DFT results

[HSEsol] In2AsSb (P3m1): theoretical occupied-unoccupied gap = 0.189 eV
[HSEsol] GaAl7N6P2 (P1), neutral N vacancy (site 5 of 6), 32-atom cell: theoretical occupied-unoccupied gap = 0.000 eV
[PBEsol0] zinc-blende mercury telluride: theoretical occupied-unoccupied gap = 0.000 eV
[PBE+D3(BJ)] HfPtSSe3 (Pm): theoretical occupied-unoccupied gap = 0.000 eV